DFT results

Calculations on scandium sulfide (Sc2S3) (space group R-3, #148) (at 1 GPa) with PBEsol yield a static dielectric constant of 20.6.